DFT results

Task: estimate the r2SCAN result for Nb2Se5 [No. 51].
Answer: calculated energy band gap 0.00 eV

Q: What does PET-OMat-S+D3(BJ) (machine-learned potential) give for TiNBr (titanium nitride bromide) [No. 166] (+1.5% biaxial strain in (0001), no Poisson relaxation)?
A: The E_strained − E_unstrained is 4.671 meV per atom and the average in-plane normal stress (+ tensile, − compressive) is 2.999 GPa.

Q: What does PBEsol+DMFT give for CuBeSe2 [No. 122] (-0.5% strain applied along the [110] axis)?
A: The largest persistent d-electron local moment in the paramagnet is 0.034 Bohr magnetons, the max. d-shell μ_inst is 0.453 Bohr magnetons and the mass enhancement factor is 1.019.

Task: estimate the TM result for Ti3HfC4 [No. 65] (-3% biaxial strain in (001), no Poisson relaxation).
Answer: calculated energy band gap 0.00 eV

Task: estimate the PBEsol result for In2AuSb [No. 38].
Answer: electronic density of states near the Fermi level (within about 0.2 eV) 0.367 states/eV per atom and Fermi-surface average of vF 8.401 10⁵ m/s

Q: What does mBEEF give for PtCuGaIn [No. 216]?
A: The electronic density of states near the Fermi level (within about 0.2 eV) is 0.236 states/eV per atom and the Fermi-surface average of vF is 11.23 10⁵ m/s.

Task: estimate the r2SCAN result for Pb3MoO6 [No. 12].
Answer: directional harmonic mean hole mass ⟨1/mh*⟩⁻¹ 0.576 m_e

Task: estimate the SG4 result for Ga4Al3SbAs6 [No. 160] (applied [11-20]–[0001] shear of +2.25%).
Answer: E_strained − E_unstrained 1.217 meV per atom and shearing stress (τ) 0.738 GPa

Task: estimate the LDA result for TiBrI2 [No. 40] (uniaxial ε_[010] = +3%, ε⊥ = 0) (remark: doubtful: the k-mesh, or the interpolation on it, may be too coarse).
Answer: electronic density of states near the Fermi level (within about 0.2 eV) 1.159 states/eV per atom, electron spin polarization in an energy window around EF 83.33 % and maximum local spin moment 0.529 Bohr magnetons

Task: estimate the LDA result for VGe2 (vanadium digermanide) [No. 180].
Answer: volume 13.8 Å³ per atom

Q: What does HSE06 give for MgHfPtZn [No. 131] (+3.6% (001) biaxial strain)?
A: The volume is 17.9 Å³ per atom.

Q: What does HSE06 give for SbIn3S4Te2 [Cm]?
A: The theoretical density is 4.258 g cm⁻³, the avg. NN distance rNN is 2.535 Å, the lattice parameter along the a axis is 13.15 Å, the b is 7.622 Å, the lattice constant c is 8.263 Å and the β (conventional cell) is 126.9 deg.

Task: estimate the r2SCAN result for MgMnGe [No. 129] (remark: doubtful; without LO-TO splitting).
Answer: ω_max(Γ) 255 cm^-1

Q: What does r2SCAN+D3(BJ) give for 4H-gallium selenide?
A: The Voigt–Reuss–Hill shear modulus is 19.62 GPa, the modulus of elasticity (Hill average) is 48.68 GPa, the elastic stiffness c11 is 103.7 GPa, the elastic stiffness c12 is 27.04 GPa and the elastic stiffness c13 is 9.21 GPa.

Task: estimate the r2SCAN result for Y2Ni4AlGe3 [No. 115] (-1.5% strain applied along the [100] axis).
Answer: lattice constant c 9.946 Å, theoretical density 6.977 g cm⁻³, avg. NN distance rNN 2.491 Å, shortest bond length from Y to its first coordination sphere 3.034 Å, longest Y bond length in the first coordination shell 3.213 Å and mean transverse normal strain 0.447 %

Task: estimate the MS-B86bl result for Ba6MgAg [No. 139] (remark: doubtful: it includes the strain energy of another functional's geometry).
Answer: ΔEf -0.04 eV/atom

Q: What does LDA give for In4Al2N3Sb3 [No. 156] (at 0.5 GPa)?
A: The electronic density of states near the Fermi level (within about 0.4 eV) is 0.360 states/eV per atom.

Q: What does r2SCAN give for La3Cu3Sb4 [No. 220]?
A: The calculated energy band gap is 0.41 eV.

Q: What does BEEF-vdW give for HgCu5 [No. 38]?
A: The volume is 14.3 Å³ per atom.

Q: What does MACE-MPA-0 (machine-learned potential) give for Co4Ni3Cu [No. 10]?
A: The lowest zone-center optical phonon frequency (negative if imaginary) is 98.79 cm^-1.

Task: estimate the r2SCAN result for La3NbO7 [No. 62].
Answer: directional harmonic mean hole mass ⟨1/mh*⟩⁻¹ 2.614 m_e

Q: What does MACE-MPA-0 (machine-learned potential) give for HfTa2Fe3 [No. 123] (remark: without LO-TO splitting)?
A: The ω_max(Γ) is 216 cm^-1.

Q: What does HSE06+D3(BJ) give for C22H12N2O2S [No. 2]?
A: The calculated lowest direct bandgap is 1.570 eV.

Task: estimate the HSE06 result for ScPtAgAl [No. 216].
Answer: volume 16.8 Å³ per atom

Q: What does PBEsol give for YScSe [No. 129]?
A: The lowest zone-center optical phonon frequency (negative if imaginary) is 110.0 cm^-1.

Task: estimate the HSE06 result for SmAgAuGa2 [No. 129].
Answer: calculated energy band gap 0.00 eV

Q: What does TM give for chromium gallium carbide MAX phase [No. 194] (+3% strain applied along the [0001] axis)?
A: The electronic density of states near the Fermi level (within about 0.2 eV) is 0.774 states/eV per atom, the E_strained − E_unstrained is 8.392 meV per atom and the uniaxial stress (tension positive) is 8.633 GPa.

Task: estimate the r2SCAN-L result for WN (tungsten mononitride) [No. 194] (at the lattice parameters of NbN).
Answer: electronic density of states near the Fermi level (within about 0.2 eV) 0.541 states/eV per atom

Task: estimate the SevenNet-0 (machine-learned potential) result for Ba2FeF6 [I4/mmm].
Answer: volume 16.4 Å³ per atom

Task: estimate the rev-vdW-DF2 result for LaSnTe3 [P-31m].
Answer: volume 37.9 Å³ per atom

Q: What does PBEsol give for Fe3Co2Ga3 [No. 160] (at 3 GPa) (remark: doubtful)?
A: The electron spin polarization in an energy window around EF is -18.89 %.

Q: What does PBEsol give for TaVPt4Ni2 [No. 21]?
A: The electronic density of states near the Fermi level (within about 0.2 eV) is 0.621 states/eV per atom, the electron spin polarization in an energy window around EF is 8.68 % and the maximum local spin moment is 0.433 Bohr magnetons.